Simulation summary

SevenNet-l3i5 (machine-learned potential) run on Ta3V5Mo4Os4 [No. 215] finished: mean atomic volume = 15.0 Å3/atom
PBEsol run on CuGa3Ge [No. 152] finished: mean atomic volume = 16.6 Å3/atom
r2SCAN run on LaPt3Au [No. 44] finished: mean atomic volume = 19.8 Å3/atom
BEEF-vdW run on TiNbAl3Pt3 [No. 25] finished: mean atomic volume = 15.8 Å3/atom
PET-MAD-S 1.6+D3(BJ) (machine-learned potential) run on AlGaP2S6Se2 [P1] finished: mean atomic volume = 23.1 Å3/atom
r2SCAN run on CaMg3C6 [No. 6] finished: mean atomic volume = 13.6 Å3/atom
PBEsol run on Hf2Ti4PdSb [No. 6] finished: mean atomic volume = 17.6 Å3/atom
OFR2 run on Ir2Pt [No. 164] finished: mean atomic volume = 14.5 Å3/atom